First-principles data

Co2ZnSi (P4/mmm), (110) surface, 3.8 Å film
functional: GGA-PBEsol
work function: 4.86 eV

Nb$_2$CSSe (P3m1, #156), two-dimensional crystal, N = 2 layers
functional: rVV10
remark: doubtful
work function: 5.14 eV

NiB$_4$ (R$\bar{3}$m, #166), (11$\bar{2}$0) facet, t$_{film}$ = 5.8 Å
functional: r²SCAN
work function: 5.26 eV

Cu$_2$PSe$_4$ (I$\bar{4}$2m, #121), (101) facet, t$_{film}$ = 4.8 Å
functional: r²SCAN
work function: 5.58 eV

RhPt8Pd2 (C2/m), (100) surface, 20.3 Å film
functional: HSE12s
work function: 5.08 eV

Ta$_{11}$Nb (Cmmm, #65), (010) facet, t$_{film}$ = 7.0 Å
functional: rev-vdW-DF2
work function: 5.13 eV

Ta2WMoP4 (P-6m2), (11-20) surface, 6.5 Å film
functional: r²SCAN
work function: 4.35 eV

Co$_3$AlSi$_5$ (C2/c, #15), (100) facet, t$_{film}$ = 11.4 Å
functional: HSEsol
work function: 5.03 eV

Zr$_2$ZnAl (I4/mmm, #139), (100) facet, t$_{film}$ = 10.7 Å
functional: PBEsol+SOC
work function: 3.83 eV

TaNbW$_6$ (Imm2, #44), (010) facet, t$_{film}$ = 9.0 Å
functional: r2SCAN+SOC
work function: 4.75 eV

Pd$_2$Bi (P$\bar{6}$2m, #189), (10$\bar{1}$0) facet, t$_{film}$ = 13.3 Å
functional: r2SCAN+SOC
work function: 4.37 eV

Cu3Au-type TiIr$_3$, (311) facet, t$_{film}$ = 4.6 Å
functional: GGA-PBEsol
work function: 4.63 eV

HfTaSe$_2$Te$_2$ (P2/m, #10), two-dimensional crystal, N = 2 layers
functional: rVV10
work function: 4.72 eV

MnCr2TaO8 (Cmmm), (100) surface, 9.5 Å film
functional: DFT-LDA
remark: not the ground state
work function: 5.64 eV

ZrTiTe3 (P21/m), (010) surface, 9.5 Å film
functional: vdW-DF3-opt2
work function: 4.69 eV

MgRuNiAl (F-43m), (110) surface, 16.8 Å film
functional: HSE
work function: 4.37 eV

Zr$_3$Fe$_2$Cu (P4/mmm, #123), (110) facet, t$_{film}$ = 6.6 Å
functional: GGA-PBEsol
work function: 4.05 eV

NiAg2Al5 (R3m), (11-20) surface, 7.1 Å film
functional: HSE
remark: doubtful: the cells may differ in a second way, such as a distortion that only some of them made, so their differences needn't come from the stated change
work function: 4.15 eV

CrIrNi, (010) thin film, ≈8-Å-thick layer with the outermost Cr substituted by Mn, indices in the ordered crystal's lattice basis
functional: DFT-LDA
remark: doubtful
work function: 5.24 eV

CaIrIn$_4$ (Pmma, #51), (001) facet, t$_{film}$ = 14.9 Å
functional: HSE
work function: 3.50 eV

Fe$_5$Ni$_6$Ge, (001) thin film, ≈10-Å-thick layer with the outermost Fe substituted by Mn, indices in the ordered crystal's lattice basis
functional: HSE
work function: 4.25 eV

Ba$_3$Zn$_4$Ge$_2$ (C2/m, #12), (010) facet, t$_{film}$ = 6.6 Å
functional: GGA-PBEsol
work function: 3.07 eV

HfNbSnS$_6$ (P312, #149), two-dimensional crystal, 1-layer
functional: HSEsol
remark: doubtful: the k-mesh, or the interpolation on it, may be too coarse
work function: 5.83 eV

In$_3$Al$_2$P$_5$ (C2/m, #12), (010) facet, t$_{film}$ = 7.5 Å
functional: r2SCAN+SOC
work function: 4.90 eV

MgSc2In (Pmmm), (110) surface, 10.3 Å film
functional: r2SCAN+SOC
work function: 3.89 eV

Rh$_5$Ni$_4$ (I4/mmm, #139), (001) facet, t$_{film}$ = 7.3 Å
functional: GGA-PBEsol
work function: 5.19 eV

NbFe$_2$In (Fm$\bar{3}$m, #225), (110) facet, t$_{film}$ = 8.6 Å
functional: HISS
remark: doubtful: this k-mesh is coarse for a metal
work function: 4.68 eV

Zr$_4$RhGa (I422, #97), (100) facet, t$_{film}$ = 6.6 Å
functional: r²SCAN
work function: 3.40 eV

HfZr$_2$ (P6/mmm, #191), (10$\bar{1}$0) facet, t$_{film}$ = 8.6 Å
functional: r2SCAN+D3(BJ)-ATM
work function: 3.22 eV

Au$_2$Ag$_8$In (C2/m, #12), (100) facet, t$_{film}$ = 14.2 Å
functional: AM05
work function: 4.40 eV

PdNiSn, (010) thin film, ≈9-Å-thick layer with the outermost Pd substituted by Cu, indices in the ordered crystal's lattice basis
functional: GGA-PBEsol
work function: 4.49 eV

MgSc$_3$Zn (Cmcm, #63), (010) facet, t$_{film}$ = 9.5 Å
functional: r²SCAN
work function: 3.26 eV